NaLi3Be2Te2S2 (Cm) / HISS / volume 19.4 Å³/atom
ZnGa2STe2Se (P1), biaxially strained by -1.6% in the (100) plane / rev-vdW-DF2 / volume 26.6 Å³/atom